Relaxed structures from a DFT study of an ordered alloy with B on 1 of 8 Ga sites in GaAs (F-43m); neutral Ga7BAs8 cell of symmetry F-43m, in shear on (111) along [11-2]

They can include metastable forms, forms that only their symmetry keeps from distorting, and reference structures, such as a clean host or a free molecule. Many lattices were held, and may come from another functional.

The crystal with its guest (Ga7BAs8), relaxed in r2SCAN with the lattice free:
{"group": "F-43m", "cell": {"a": 11.133}, "sites": [["As", "16e", 0.125, 0.125, 0.125], ["As", "16e", 0.1352, 0.1352, 0.6352], ["B", "4d", 0.25, 0.25, 0.75], ["Ga", "4c", 0.25, 0.25, 0.25], ["Ga", "24f", 0, 0, 0.2501]]}
